First-principles data

Q: What does PBEsol give for an isolated In atom in bulk Ag subjected to −0.5 GPa at 400 °C (remark: positive pressure is hydrostatic tension)?
A: The ΔV_rel(solute) is 3.25 Å³ and the attempt frequency ν_0 is 1.95 THz.